Simulation summary

hafnium zirconate (Pc), substitutional Al impurity at the Hf site complexed with a substitutional W impurity at the Hf site (Al_Hf–W_Hf), polar orthorhombic phase, Hf and Zr in alternate (001) planes, charge -1, spin 1, about C1 symmetry, nucleus: Zr with 7 O at 2.02 to 2.34 Å, 3.41 Å from the atom with the most spin; PBEsol on HSE06 geometries (remark: hardly checked against measurements for such a metal; the isotropic part is numerically unsure by about 3 MHz; the isotropic part lacks core polarization); ⁹¹Zr isotropic hyperfine coupling constant: -6.50 MHz
m-zirconium(IV) oxide, substitutional Sn impurity at the Zr site (Sn_Zr), charge -1, spin 1/2, about C1 symmetry, nucleus: Zr with 7 O at 2.07 to 2.27 Å, 3.52 Å from the atom with the most spin; r2SCAN on HSE06 geometries (remark: this charge is never the stable one; the isotropic part is numerically unsure by about 3 MHz; the isotropic part lacks core polarization; in a test radical the isotropic part was over 25% off the all-electron value); ⁹¹Zr isotropic hyperfine coupling constant: 4.50 MHz